Simulation summary

Crystal & Symmetry & Theory & Result \\
\hline
CrTeSe4 & P2/m, no. 10 & r2SCAN+rVV10 & mean Cr Bader volume 10.6 Å³; mean Te Bader volume 21.0 Å³; mean Se Bader volume 28.0 Å³ \\
V3Cr8Al & P3m1 & r2SCAN & mean V Bader volume 11.1 Å³; mean Cr Bader volume 13.2 Å³; mean Al Bader volume 9.3 Å³ \\